Computed values

Crystal & Case & Method & Remark & Log10 of the rate constant of the reaction from the adsorbed state in s⁻¹ (250 °C) \\
\hline
amorphous SiO2 with 4.1×10¹⁴ OH/cm² & reaction [C5H13O2Si]* + Ru(chd)(CO)3 → [C5H13O2Si]Ru(chd)(CO)2* + CO (Ru(chd)(CO)3 = tricarbonyl(1,3-cyclohexadiene)ruthenium) at a full inhibitor layer of trimethoxy(propyl)silane (bound by Si(nPr)(OMe)3 + H* → SiC5H13O2* + CH4O; 2.8 per nm²), less one molecule per cell,, 1.45 nm² slab cell, gas phase at 10 Pa & transition-state theory on ωB97M-V//r²SCAN+rVV10 & not checked against measurements; an unconfirmed saddle; one patch of a glass that a learned potential made; the slab has a lower form; with estimated vibrations & -3.7 \\